At the GGA-PBEsol level, SrHOBr(112̄0) in P6₃mc (film 6.2 angstroms in thickness) shows an ionization energy of 5.85 eV.
At the GGA-PBEsol level, Sc₂IrAl in P4/mmm shows an elastic constant C13 of 95.19 GPa, an elastic constant C33 of 135.3 GPa, an elastic constant C44 of 86.10 GPa and a Poisson's ratio (Hill average) of 0.380.
According to HSE06, a substitutional iridium impurity at the germanium site in Ge₂As₂Te₅ in P3̄m1 (substitution level 1/8) has a calculated widest gap near the Fermi level of 0.393 eV.
According to SevenNet-0 (machine-learned potential), a substitutional bismuth impurity at the vanadium site in a sheet of HfVS₂Se₂ (substitution level 1/6) has a substitution energy of 1.49 eV.
According to HSE06, Ba₄In₂O(001) in I4₁/amd (film 7.6 angstroms in thickness) (remark: doubtful: it includes the strain energy of another functional's geometry) has a surface energy of 0.46 J/m².
According to HISS, a (100) thin film of HfZrTa₂Si₂ (approx. thickness 8 Å, Mo instead of the outermost Ta) has a calculated band gap of 0.00 eV.
At the r²SCAN level, Hf₄GaC₃ in P6₃/mmc shows a lattice constant a of 3.295 Å and a lattice constant c of 24.48 Å.
According to r²SCAN+SOC, CuGeAsSe(112̄0) in R3m (film 5.9 angstroms in thickness) (remark: doubtful) has a density of states within about 0.2 eV of the Fermi level of 0.457 states/eV per atom.